When the band of the antisymmetric C-H stretch of CH2 bonded to C and N (2 modes per cell) at the reacting site after the step O-H* + SiMe3(NEt2) → O-SiMe2(NEt2)* + CH4 on amorphous SiO$_{2}$ with 4.1 OH/nm² (cell area 1.5 nm²) is calculated with r2SCAN+rVV10 (remark: such values missed their lab check in r2SCAN+rVV10; one small patch, and a learned potential made the glass; the product may have lower forms), the intensity-weighted mean harmonic frequency is 3047 cm⁻¹, the anharmonic frequency (Morse estimate) is 2916 cm⁻¹ and the harmonic frequency with H replaced by D is 2260 cm⁻¹.